Task: estimate the r2SCAN+rVV10 with HSE06 band edges result for a film of tetragonal TiAl3(101) on orthorhombic ZnSiN2(010), fit 2 (remark: this method failed a lab check: a barrier's change between two metals on one substrate).
Answer: φ_Bn 2.04 eV and φ_Bp 2.84 eV